Simulation summary

Compound & Symmetry & System & Functional & Remark & Result \\
\hline
SiO2 on Si(111) (model 2) & - & Si atom (bonded to 1 H at 1.49 Å and 3 Si at 2.35 to 2.36 Å; 1.6 Å into the Si from the interface) in a stack & HSE06 ΔSCF & atoms' shifts narrowly missed their lab check; one small model of the interface; the frozen core made Si's shifts 12% too large in test molecules & Si 2p chemical shift from the average binding energy in the bulk-like region of the elemental Si 0.11 eV \\
H/Si(100)-(2×1) at one H per dimer atom & - & MoOF4 adsorbed, surface cell area 1.18 nm² & transition-state theory on r2SCAN+rVV10 & not checked against measurements; an electron probably moves on adsorption & Arrhenius activation energy for molecular desorption (250 °C) 0.39 eV; log10 of the frequency factor for molecular desorption in s⁻¹ at 250 °C 16.2; log10 of the molecular desorption rate constant in s⁻¹ at 150 °C 11.6; log10 of the molecular desorption rate constant in s⁻¹ at 250 °C 12.5; log10 of the molecular desorption rate constant in s⁻¹ at 350 °C 13.1 \\
RhAl & Pm$\bar{3}$m & self-supporting film (orientation (110), thickness 0.63 nm), 3-atomic-layer slab, ordered N adsorption on the top side at a coverage of 8 × 10¹⁴ atoms/cm² & r2SCAN & magnetic here, unlike the bulk, perhaps spuriously; functionals differ widely on its moments; the adsorbed layer is unstable against desorbing as molecules & maximum atomic magnetic moment 0.21 μB; minimum local magnetic moment (negative if antiparallel to the largest) -0.01 μB; net magnetic moment per 7-atom cell (sum of atomic moments) 0.31 μB \\
amorphous InGaZnO$_4$ with a low mass density of 4.75 g cm⁻³ & - & O atom (bonded to 2 Ga and 2 Zn; 2.82 Å from the defect) at an O vacancy holding one H (charge -1; as H on metal; the missing O was bonded to 1 In, 1 Ga and 1 Zn; nearest metals In at 2.0 Å, Zn at 2.0 Å, Ga at 2.0 Å, Ga at 3.0 Å and Zn at 3.7 Å) & HSE06 on r2SCAN geometries & such values missed their lab check; a learned potential made the glass; it may ionize in a larger cell; metals trap two of the electrons, and in HSE06 such forms are almost never as stable as charge +1 & ¹⁷O C_Q -2.94 MHz \\
amorphous multicomponent oxide with In, Ga and Zn cations in a mole ratio of 1:1:2 & - & Zn atom (bonded to 4 O; to 5 O without the defect; 2.42 Å from the defect) at an O vacancy holding two H (charge +2; as one H on metal and a hydroxyl; the missing O was bonded to 1 In, 1 Ga and 2 Zn; nearest metals In at 2.0 Å, Zn at 2.2 Å, Zn at 2.4 Å, Ga at 2.6 Å and Zn at 3.5 Å) & HSE06 on r2SCAN geometries & such values missed their lab check; a learned potential made the glass; includes a lasting rearrangement of the glass & ⁶⁷Zn C_Q -22.2 MHz \\
gas-phase reaction CH3C(O)OH + cyclo[OSiH2OSiH2] → CH3C(O)OSiH2OSiH2OH & - & second reactant: a molecular model of a siloxane ring of two Si; surface modeled: silica & r2SCAN-D4//ωB97X-D3(BJ) & not checked against measurements & Δ$_r$H(298 K) -135.3 kJ/mol \\
gaseous LaHEt2⁺ & - & doublet, rearranged, cation of: diethylhydridolanthanum & ωB97X-D3(BJ) & - & minimum internuclear distance r$_{min}$(La–H) 2.071 Å; minimum internuclear distance r$_{min}$(La–C) 2.375 Å \\
o-HfO$_2$ (Pca2₁, polar) & - & -3% biaxially strained (111) film, homogeneous polarization reversal, O ions traversing the metal planes, Pbcm path & r2SCAN & not checked against measurements & ferroelectric switching barrier 152.5 meV per formula unit; half the switched polarization along c 66.9 μC cm⁻² \\
surface reaction AlHBr$_2$_ads → AlBr$_2$_ads + H_ads on Al$_3$Sc(111), Al/Sc termination & - & - & rev-vdW-DF2 & this method puts whole depositions too far uphill & surface reaction energy ΔE, each adsorbate in its own cell -0.25 eV \\
reaction CCC* → C2* + C* on Si-terminated TiSi(210) (axes b < c < a) & - & - & harmonic transition-state theory on RPBE//rev-vdW-DF2 & the surface itself rearranges & 200 °C forward rate constant, log10(k/s⁻¹) -10.1; 300 °C forward rate constant, log10(k/s⁻¹) -6.1; 400 °C forward rate constant, log10(k/s⁻¹) -3.2; log10(k$_{rev}$/s⁻¹) at 300 °C, per site at unit coverages 2.3 \\
outward migration of oxygen at Cu(111) & - & areal density 2.0 O atoms/nm², from the strongest binding site no more than 2.15 Å below the surface to the strongest one on it & RPBE on rescaled rev-vdW-DF2 geometries & - & zero-point-exclusive overall barrier height 0.00 eV \\
reaction Ni(Me-amd)2* → Ni(CH3NC(CH3)NCH2)(Me-amd)* + H* on Al/Ni-terminated NiAl(110) & - & Me-amd: N,N'-dimethylacetamidinate & rev-vdW-DF2 & this method puts whole depositions too far uphill & surface reaction energy ΔE, each adsorbate in its own cell 0.32 eV \\